1. Al2GaInN4 (Cm), +1% biaxial strain parallel to (001): PBE hole conductivity effective mass (directional harmonic mean) 0.663 m0, strain energy Es 2.292 meV/atom, mean biaxial stress (tension positive) 2.934 GPa
2. lead(II) selenide, two-dimensional crystal, biaxially strained in plane by +2%: PBE hole conductivity effective mass (directional harmonic mean) 0.143 m0
3. InGaS2 (P-6m2): PBE+D3(BJ) hole conductivity effective mass (directional harmonic mean) 0.358 m0
4. Mo3S3Te5W (Pm), at 2 GPa: vdW-DF hole conductivity effective mass (directional harmonic mean) 1.701 m0
5. Sr2TiSnO6 (I4/m), -1.2% biaxial strain in the (001) plane: PBE (remark: doubtful) hole conductivity effective mass (directional harmonic mean) 1.833 m0
6. SnO2 (P6222): PBE (remark: doubtful) hole conductivity effective mass (directional harmonic mean) 6.354 m0
7. HfO8Ti2Zr (Cmm2), uniaxial [100] strain of +0.5%: r²SCAN hole conductivity effective mass (directional harmonic mean) 2.432 m0, strain energy Es 0.361 meV/atom, axial stress under uniaxial loading (tensile positive) 1.978 GPa
8. Cd4HgTe5 (Imm2), uniaxial [100] strain of +1%: PBEsol (remark: doubtful: the gap is so narrow that the bands may be inverted) hole conductivity effective mass (directional harmonic mean) 0.080 m0